DFT results

[HISS+SOC] ordered Cs0.8Li0.2I [No. 166]: calculated VBM–CBM gap = 4.60 eV